Computed values

CrF6FeK [C2/c] by r2SCAN+U => heat of formation -2.91 eV/atom
Ta2MoTe6 [Cm] by r2SCAN+rVV10 => DOS at the Fermi level (SOC included) 0.62 per eV per atom
BaO4W-II by r2SCAN => E_above_hull 35 meV atom⁻¹, cohesive energy Ec 6.40 eV/atom, density ρ 7.18 g cm⁻³, spin-orbit-corrected formation energy per atom -2.831 eV/atom [measured: BaO4W (I41/a): formation enthalpy = -407.7 kcal/mol (298 K); BaO4W (tetragonal, I41/a): density = 6.35 g/cm³]
LiWPt6 [P4/mmm] by r2SCAN => avg. Bader charge (Li) 0.87 e, avg. Bader charge (W) 1.48 e, avg. Bader charge (Pt) -0.39 e
N2SSbZr4 [P-6m2] by r2SCAN => zirconium 4d density of states at the Fermi energy per eV per zirconium atom 0.54, antimony 5s density of states at the Fermi energy per eV per antimony atom 0.008, antimony 5p density of states at the Fermi energy per eV per antimony atom 0.057, nitrogen 2p density of states at the Fermi energy per eV per nitrogen atom 0.054, sulfur 3p density of states at the Fermi energy per eV per sulfur atom 0.049
Ti2V3C4 [C2/m] by r2SCAN => ε2 at 3 eV excluding the intraband (Drude) term 16, ε2 at 5 eV excluding the intraband (Drude) term 12
Ca3Ga8Ni3 [Immm] by r2SCAN => Ni–Ga nearest-neighbor distance 2.42 Å, Ca–Ga nearest-neighbor distance 3.01 Å
BaIrSbO6 [P312] by r2SCAN => barium electric field gradient (Vzz) -9.01 ×10²¹ V/m², electric field gradient asymmetry η at the barium nucleus 0.00, magnitude of the Ba quadrupole coupling constant 51.4 MHz, maximum barium nuclear quadrupole resonance (NQR) frequency 25.7 MHz, antimony electric field gradient (Vzz) 5.87 ×10²¹ V/m², electric field gradient asymmetry η at the antimony nucleus 0.00
BrGdMoO4 [P-1] by r2SCAN => cell volume per atom 18.1 Å³ per atom
Al4Hf3Ti2 [C2/m] by r2SCAN => Drude plasma frequency 2.18 eV, rms band velocity at the Fermi level 2.34 ×10⁵ m/s, product of resistivity and mean free path 25.9 ×10⁻¹⁶ Ω m², lowest Drude plasma frequency 1.73 eV, largest principal plasma frequency 2.50 eV, best-axis ρλ 20.1 ×10⁻¹⁶ Ω m²
ErGeRh [Pnma] by r2SCAN => ε2 at 3 eV excluding the intraband (Drude) term 12, ε2 at 5 eV excluding the intraband (Drude) term 8.1
AgMg6Pd2 [P-3m1] by r2SCAN => average volume of magnesium atoms by Bader partitioning 7.2 Å³, average volume of palladium atoms by Bader partitioning 44.2 Å³, average volume of silver atoms by Bader partitioning 29.9 Å³
PdPtGe [P-62m] by r2SCAN => heat of formation -0.50 eV/atom
Nb10Si7 [P-31m] by r2SCAN => unscreened free-electron (Drude) plasma energy 2.77 eV, lowest bare plasma energy over all polarisations 2.72 eV, lowest bulk plasmon energy 20.61 eV, plasmonic quality factor −ε1/ε2 at 633 nm 0.03, fraction of incident sunlight absorbed by an opaque specimen 42 %, VLT (10 nm film) 24 %
NiRh3Zn2 [Cmmm] by r2SCAN => nickel electric field gradient (Vzz) 0.93 ×10²¹ V/m², electric field gradient asymmetry η at the nickel nucleus 0.05, magnitude of the Ni quadrupole coupling constant 3.65 MHz, maximum nickel nuclear quadrupole resonance (NQR) frequency 1.82 MHz
C5H7ClN2O3S [P21/c] by r2SCAN+rVV10 => conduction-band density-of-states effective mass 9.3 m₀, conduction-band effective DOS at 300 K 7.1e+20 cm^-3, ΔE to next CB 0.00 eV, effective hole mass 28 m₀, density of states effective mass of holes 15 m₀, Nv at 300 K 1.4e+21 cm^-3
Cl10Nb2OPo4 [P-1] by r2SCAN+rVV10 => cell volume per atom 28.0 Å³ per atom
Au2Y4Zn [R-3m] by r2SCAN => calculated band gap in the presence of spin-orbit coupling 0.00 eV
Br12NSc7 [R-3] by r2SCAN+rVV10 => bulk elastic modulus 32 GPa
BaCr2(SeO3)4 [P-1] by r2SCAN+U => shear elastic modulus 31.8 GPa, Young's modulus 80.5 GPa, Poisson coefficient 0.26, density ρ 4.54 g cm⁻³, incompressibility K 52.1 GPa, universal anisotropy factor AU 1.0
MnO6Sr2Ta [C2/m] by r2SCAN+U => cell volume per atom 12.6 Å³ per atom
Hf2Zr7Rh2 [C2/m] by r2SCAN => hafnium 5d density of states at the Fermi energy per eV per hafnium atom 0.98, zirconium 4d density of states at the Fermi energy per eV per zirconium atom 1.24, rhodium 4d density of states at the Fermi energy per eV per rhodium atom 0.41
Pd2ScSn2Ta [Pmn2_1] by r2SCAN => conduction-band density-of-states effective mass 1.4 m₀, conduction-band effective DOS at 300 K 4.3e+19 cm^-3, ΔE to next CB 0.00 eV, effective hole mass 0.90 m₀, density of states effective mass of holes 1.7 m₀, Nv at 300 K 5.5e+19 cm^-3
CeHO [P4/nmm] by r2SCAN => spontaneous magnetization 0.26 T, spin polarization at the Fermi level 99 %